{"formula": "Rb2ThAu2Te4", "sg": "C2/m", "xc": "r2SCAN meta-GGA", "softest optical mode frequency at q = 0 (negative if unstable) [cm⁻¹]": 15.74}